At the LAK on r²SCAN geometries level, Si (Fd-3m) doped with 1.56 at.% substitutional Cd (7.7×10²⁰ cm⁻³) (periodically doped with neutral impurities, r2SCAN cell parameters from before doping, excluding SOC) (remark: not checked against measurements; its carriers are neither clearly free nor bound) shows a total magnetization per dopant atom of 1.86 μ_B, a spin magnetic moment at the Cd site of 0.19 μ_B and a local magnetic moment on the neighbors of Cd of 0.36 μ_B.